KTe2 (potassium telluride) (C2/c); r²SCAN; average volume per atom 39 Å³ per atom
ordered HgAs1.5P0.5 (10-2) surface (P2_1); r²SCAN; surface energy per unit area 0.3 J m⁻²
CsCdTe2 (P21/c), (010) surface; r2SCAN+rVV10 (remark: perhaps lowered by a distortion); surface energy per unit area 0.2 J m⁻²
Sr2ThNb2WO12 (C2/c); r²SCAN; enthalpy of formation -3.2 eV per atom
Ba2InUS6 (barium indium uranium sulfide) (P2_1/c); PBEsol+U, on the structure from r2SCAN, of the electrons alone, at long wavelengths; birefringence δ 0.182; refr. index 2.698
HfAl4C4 (hafnium aluminum carbide) (P6_3mc), temperature: 300; HSE06; lattice thermal conductivity along the c axis at 300 K (BTE, HSE06) 8.65 W/(m K)
Ag2NbMo2Te6 (silver niobium molybdenum telluride) (C2/m), gap: HSE06, wavelength: 365, period: 100, width: 30, height: 150; r2SCAN+rVV10, with independent particles; film n at 365 nm 3.55; optical constant k of the film at 365 nm 2.10
YTcRu (Imma), (001) surface; r²SCAN; WF 3.8 eV
ThSc2Pd intermetallic (Cmcm); r²SCAN; total magnetic moment per atom 0.0 μB/atom
Mg2AgB3 (magnesium silver boride) (P-3m1); r²SCAN; logarithmic average phonon frequency ω_log in r2SCAN 51.0 meV; intrinsic London penetration depth calculated with r²SCAN 48 nm; coherence length ξ of the defect-free superconductor calculated with the r2SCAN functional 206 nm; Fermi-surface variation of the superconducting energy gap Δ calculated with r2SCAN 256 %; electron–phonon coupling constant times mean square phonon energy in r2SCAN 2035 meV²
Fe2Al2SiTe2 (P-3m1); r²SCAN; total magnetic moment per atom 0.0 μB/atom
MoTc2Si (molybdenum technetium silicide) (Ama2); r²SCAN; theoretical density 9.49 g/cm^3; cohesion energy 5.94 eV per atom; electronic density of states at the Fermi level N(EF) 0.785 per eV per atom
Y2TeSe2 (Immm), temperature: 300; Boltzmann equation in PET-MAD, on a structure that the potential relaxed and DFT didn't; average κL at 300 K (MLIP, BTE) 3.67 W/(m K); largest principal value of the lattice thermal conductivity tensor at 300 K (machine learning interatomic potential, phonon BTE) 4.56 W/(m K); MLIP-BTE phonon thermal conductivity at 300 K, minimised over all directions 2.21 W/(m K); ratio of maximum to minimum directional lattice thermal conductivity at 300 K from the Boltzmann transport equation with a machine learning interatomic potential 2.06; MLIP-BTE average κ_lat at 300 K with no isotope scattering 3.71 W/(m K); mean frequency-normalised phonon linewidth at 300 K from MLIP-based Boltzmann transport 4.38 %
Sr2AgO3 (strontium silver oxide) (Immm); r²SCAN; theoretical density 5.85 g/cm^3; formation energy with respect to competing phases -10 meV atom⁻¹; cohesion energy 4.61 eV per atom; electronic density of states at the Fermi level N(EF) 0.10 per eV per atom
TiNbO4 (titanium niobium oxide) (C2/c); r2SCAN+U; G 46 GPa; elastic modulus 128 GPa
rhenium triboride (ReB3) (P-6m2), gap: HSE06, wavelength: 193, period: 100, width: 30, height: 225; r2SCAN, with independent particles; film n at 193 nm 2.26; optical constant k of the film at 193 nm 1.67
aluminum arsenate (AlAsO4) (I4_1md), compare: structure; GGA-PBEsol; electronic band gap from the PBE functional revised for solids (PBEsol) 0.92 eV
Si16BC14N (Pmm2), temperature: 300, grain: 20; r²SCAN; largest principal value of the r2SCAN BTE lattice thermal conductivity tensor at 300 K 277.21 W/(m K); κL (avg., isotopically pure, 300 K, r2SCAN-BTE) 290.19 W/(m K); phonon MFP at 50% of cumulative κL at 300 K from the Boltzmann transport equation with r2SCAN 586.4 nm; lattice thermal conductivity κa at 300 K from r2SCAN BTE calculations 277.21 W/(m K); lattice contribution to the thermal conductivity along b at 300 K (Boltzmann transport, r2SCAN meta-GGA) 240.61 W/(m K); lattice thermal conductivity along [001] at 300 K obtained by solving the BTE with r2SCAN force constants 275.74 W/(m K)
zinc aluminate (ZnAl2O4) (Fd-3m), temperature: 300; Boltzmann equation in PET-MAD, on a structure that the potential relaxed and DFT didn't; proportion of lattice thermal conductivity due to interband phonon tunnelling at 300 K (Boltzmann transport, machine-learned interatomic potential) 3.44 %; Γ_4ph/Γ_total of heat-carrying modes (300 K, BTE, ML potential) 2.6 %; phonon mean free path at which the normalized cumulative κL reaches 0.5 (BTE with an MLFF, T = 300 K) 83.1 nm; 300 K lattice thermal conductivity (LTC) along a from the Peierls–Boltzmann equation using a machine-learned potential 25.77 W/(m K); lattice thermal conductivity κb at 300 K from BTE calculations with an ML potential 25.77 W/(m K); c-axis κ_lat at 300 K from Boltzmann transport with a machine-learned force field 25.77 W/(m K) [lab value: thermal conductivity = 27.3 W/(m K) (ceramic, 97.0% dense, xenon flash)]
Ba3TeO6 (I41/a); r2SCAN+rVV10; total magnetic moment per atom 0.0 μB/atom
LaNb3O6 (lanthanum niobium oxide) (P6_3/mcm); HSE06; enthalpy of formation -2.9 eV per atom
Rb3Mo2N5 (rubidium molybdenum nitride) (R-3c), (01-12) surface plane; r²SCAN; VBM depth below vacuum 2.8 eV
Fe2Ge3 (iron germanide) (P-4c2); r²SCAN; average volume per atom 14 Å³ per atom
ordered Rb2Mg1.5Hg1.5Te4 (C2); r2SCAN+rVV10; average volume per atom 36 Å³ per atom
Sr6BiS2ClF10 (I4mm); r2SCAN+rVV10; calculated bandgap 1.1 eV
Si6AsH3 (Cmc2_1); HSEsol (remark: without LO-TO splitting); highest Γ-point phonon frequency 2271 cm^-1
PbInSeI (R3m); r2SCAN+rVV10; average volume per atom 34 Å³ per atom
Mo2Ru (I4/mmm); r²SCAN; enthalpy of formation 0.2 eV per atom
Sr2Y4Bi3O4Te (P4/mmm); r²SCAN; theoretical density 6.67 g/cm^3; formation energy with respect to competing phases 64 meV atom⁻¹; cohesion energy 5.37 eV per atom; electronic density of states at the Fermi level N(EF) 0.14 per eV per atom
wurtzite Ge0.5Si0.5 (P6_3mc); HSE06, on the structure from r2SCAN+rVV10; HSE06 electronic dielectric constant 11.98
RbBa2Zr2N4F (I4/mmm); r²SCAN; total magnetic moment per atom 0.0 μB/atom
Lu5CN4 (110) surface (P4/nmm); r²SCAN; surface energy per unit area 1.3 J m⁻²